DFT results

Compound & Space group & Case & Method & Result \\
\hline
HgY(110) & Pm$\bar{3}$m & slab thickness = 7.8 Å & r2SCAN & mean nearest-neighbor separation 3.181 Å; film thickness measured between the outermost atomic centers 5.212 Å; minimum interatomic distance 3.164 Å \\
ordered Ga$_{0.5}$Al$_{0.5}$N(11$\bar{2}$0) & R3m & slab thickness = 9.4 Å & PBEsol & mean nearest-neighbor separation 1.863 Å; film thickness measured between the outermost atomic centers 7.984 Å; minimum interatomic distance 1.793 Å \\
BrClOV & Imm2 & sheet, 1-layer & PBE+D3(BJ) & mean nearest-neighbor separation 2.135 Å; distance between the outermost atomic planes 3.450 Å; unit cell dimension a 3.534 Å; cell parameter along the b axis 3.598 Å \\
B2 CoGa & Pm-3m & (110) surface, 10.2 Å film & PBE & mean nearest-neighbor separation 2.465 Å; film thickness measured between the outermost atomic centers 8.571 Å; minimum interatomic distance 2.413 Å \\
molybdenum diphosphide(100) & Cmc2$_{1}$ & slab thickness = 9.4 Å & PBEsol & mean nearest-neighbor separation 2.261 Å; film thickness measured between the outermost atomic centers 8.058 Å; minimum interatomic distance 2.174 Å \\
PtNiSi2 & Pmn21 & (100) surface, 5.2 Å film & PBEsol & mean nearest-neighbor separation 2.288 Å; film thickness measured between the outermost atomic centers 3.388 Å; minimum interatomic distance 2.230 Å \\
titanium digermanide & - & (010) film, approximately 11 Å thick, with Si on the outermost Ge sites & PBEsol & mean nearest-neighbor separation 2.586 Å; distance between the outermost atomic planes 9.448 Å; minimum distance d$_{min}$ from a substitution site to any atom in the rest of the slab 2.581 Å \\
dicalcium stannide(001) & Pnma & slab thickness = 4.8 Å & PBE & mean nearest-neighbor separation 3.120 Å; film thickness measured between the outermost atomic centers 4.673 Å; minimum interatomic distance 3.042 Å \\
Ba$_{3}$In$_{2}$O$_{6}$(101) & I4/mmm & slab thickness = 12.3 Å & PBEsol & mean nearest-neighbor separation 2.236 Å; film thickness measured between the outermost atomic centers 11.72 Å; minimum interatomic distance 2.042 Å \\
CuPt-ordered Ga$_{0.5}$Al$_{0.5}$As(11$\bar{2}$0) & - & slab thickness = 16.1 Å & PBEsol & mean nearest-neighbor separation 2.451 Å; film thickness measured between the outermost atomic centers 14.57 Å; minimum interatomic distance 2.428 Å \\
NbW(010) & Cmmm & slab thickness = 13.5 Å & PBEsol & mean nearest-neighbor separation 2.729 Å; film thickness measured between the outermost atomic centers 11.33 Å; minimum interatomic distance 2.658 Å \\
AsGaHfNi$_{2}$(100) & I4mm & slab thickness = 5.7 Å & PBE & mean nearest-neighbor separation 2.410 Å; film thickness measured between the outermost atomic centers 4.774 Å; minimum interatomic distance 2.247 Å \\